First-principles data

At the r2SCAN molecular dynamics level, one impact of a neutral 25 eV Ne atom on freestanding monolayer h-BN (incident along the normal, aimed at a point 0.1 Å from the highest B atom, on a line that passes 0.10 Å from B at the top and 1.38 Å from N at the top, slab at 0 K) (remark: one trajectory, not a mean) shows a maximum depth d_max of Ne below the topmost host atom (negative above it) of -0.73 angstrom, a nearest approach of the impinging particle to any boron atom of 1.05 angstrom, a nearest approach of the impinging particle to any nitrogen atom of 1.71 angstrom, a maximum recoil energy of any B target atom of 8.71 eV and a maximum recoil energy of any N target atom of 3.18 eV.